DFT results

Task: estimate the r2SCAN-D4//ωB97X-D3(BJ) result for the pre-reactive complex in the gas-phase reaction of Mo(CO)5 with Si(OH)(CH3)(OSiH3)2 to give MoH(OSi(CH3)(OSiH3)2)(CO)5 (singlet; second reactant: a molecular model of a silanol beside a methyl; surface modeled: a low-k organosilicate) (remark: not checked against measurements).
Answer: enthalpy at 298 K relative to the separated reactants -92.0 kJ/mol

Task: estimate the PW6B95-D3(BJ)//ωB97X-D3(BJ) result for an intermediate of the gas-phase ligand exchange Ir(acac)(CO)2 + SiH(CH3)3 → IrH(CO)2 + Si(CH3)3(OC(CH3)(CHC(CH3)(O))) (singlet, whose only reacting bonds are the old Ir-O and the new Ir-H; acac: acetylacetonate) (remark: not checked against measurements).
Answer: enthalpy at 298 K relative to the separated reactants -20.9 kJ/mol

Q: What does r2SCAN-D4//ωB97X-D3(BJ) give for the gas-phase complex formed between HfCl4 and Si(OH)(OSiH3)3 before they react to yield Hf(OSi(OSiH3)3)Cl3 and HCl (singlet; second reactant: a molecular model of a lone silanol; surface modeled: silica) (remark: not checked against measurements)?
A: The enthalpy at 298 K relative to the separated reactants is -73.8 kJ/mol.

Task: estimate the r2SCAN-D4//ωB97X-D3(BJ) result for the product complex of the gas-phase ligand exchange Al(CH3)2Cl + AlCl3 → Al(CH3)Cl2 + Al(CH3)Cl2 (multiplicity: singlet) (remark: not checked against measurements).
Answer: enthalpy at 298 K relative to the separated reactants -147.6 kJ/mol

Q: What does PW6B95-D3(BJ)//ωB97X-D3(BJ) give for an intermediate of the gas-phase silylation Mo(CH2CHCH2)Cp(CO)2 + Si2H6 → Mo(SiH3)Cp(CO)2 + SiH3CH2CHCH2 (singlet, whose only reacting bonds are the old Mo-C and the new Mo-Si, off the path) (remark: not checked against measurements)?
A: The enthalpy at 298 K relative to the separated reactants is 59.7 kJ/mol.

Q: What does r2SCAN-D4//ωB97X-D3(BJ) give for the product complex of the gas-phase protolysis CoCp(CO)2 + CH3OH → Co(CH3O)(CO)2 + CpH (multiplicity: singlet) (remark: not checked against measurements)?
A: The enthalpy at 298 K relative to the separated reactants is 92.8 kJ/mol.

Q: What does PW6B95-D3(BJ)//ωB97X-D3(BJ) give for an intermediate of the gas-phase ligand exchange Pt(CH3)2(cod) + AlH3 → PtH(CH3)(cod) + AlH2(CH3) (singlet, with both the old and the new bonds; cod: 1,5-cyclooctadiene) (remark: not checked against measurements)?
A: The enthalpy at 298 K relative to the separated reactants is -86.0 kJ/mol.

Q: What does PBE0-D3(BJ)//ωB97X-D3(BJ) give for the reactant-side complex (gas-phase oxidative addition, Co(CO)3 + SiH2Cl2 → CoH(SiHCl2)(CO)3) (S = 1/2) (remark: not checked against measurements)?
A: The enthalpy at 298 K relative to the separated reactants is -34.3 kJ/mol.

Task: estimate the ωB97M-V//ωB97X-D3(BJ) result for an intermediate of the gas-phase reaction Al(CH3CH(CH3)O)(CH3)2 + SiH(OSiH3)3 → Al(Si(OSiH3)3)(CH3)2 + CH3CH(CH3)OH (singlet, whose only reacting bonds are the old Al-O and the new H-O; second reactant: a molecular model of a hydride; surface modeled: silica) (remark: not checked against measurements).
Answer: enthalpy at 298 K relative to the separated reactants 71.8 kJ/mol

Q: What does PW6B95-D3(BJ)//ωB97X-D3(BJ) give for the product complex of the gas-phase reaction Ru(C2H5)Cp(CO)2 + SiH(OSiH3)3 → RuHCp(CO)2 + Si(OSiH3)3(CH2CH3) (singlet; second reactant: a molecular model of a hydride; surface modeled: silica) (remark: not checked against measurements)?
A: The enthalpy at 298 K relative to the separated reactants is -104.1 kJ/mol.

Q: What does PBE0-D3(BJ)//ωB97X-D3(BJ) give for a reaction intermediate of Nb(CH3)3Cl2 + AlH3 → NbH(CH3)3Cl + AlH2Cl (ligand exchange, gas phase) (S = 0, new bonds formed and old bonds not yet broken) (remark: not checked against measurements)?
A: The enthalpy at 298 K relative to the separated reactants is -108.6 kJ/mol.

Task: estimate the PW6B95-D3(BJ)//ωB97X-D3(BJ) result for the reactant complex of the gas-phase reaction Hf(CH3)2Cp2 + Si(O)(OSiH3)3 → Hf(CH2)(CH3)Cp2 + Si(OH)(OSiH3)3 (doublet; second reactant: a molecular model of a non-bridging oxygen, which is an Si-O radical; surface modeled: silica) (remark: not checked against measurements).
Answer: enthalpy at 298 K relative to the separated reactants -51.9 kJ/mol

Task: estimate the PW6B95-D3(BJ)//ωB97X-D3(BJ) result for the reactant complex of the gas-phase abstraction Ru(C6H6)(chd) + NH2 → Ru(cyclo[CH2CHCHCHCHCH])(C6H6) + NH3 (doublet; chd: 1,3-cyclohexadiene) (remark: not checked against measurements).
Answer: enthalpy at 298 K relative to the separated reactants -11.4 kJ/mol

Task: estimate the PW6B95-D3(BJ)//ωB97X-D3(BJ) result for the reactant-side complex (gas-phase oxidative addition, Rh(CH2CHCH2)(CO) + H2O → RhH(CH2CHCH2)(OH)(CO)) (multiplicity: singlet) (remark: not checked against measurements).
Answer: enthalpy at 298 K relative to the separated reactants -59.2 kJ/mol

Q: What does r2SCAN-D4//ωB97X-D3(BJ) give for the reactant complex of the gas-phase oxygen transfer Rh(acac)(CO) + N2O → RhO(acac)(CO) + N2 (singlet; acac: acetylacetonate) (remark: not checked against measurements)?
A: The enthalpy at 298 K relative to the separated reactants is -111.2 kJ/mol.

Task: estimate the r2SCAN-D4//ωB97X-D3(BJ) result for the product complex of the gas-phase protolysis WOF4 + HCl → WOClF3 + HF (singlet) (remark: not checked against measurements).
Answer: enthalpy at 298 K relative to the separated reactants -8.1 kJ/mol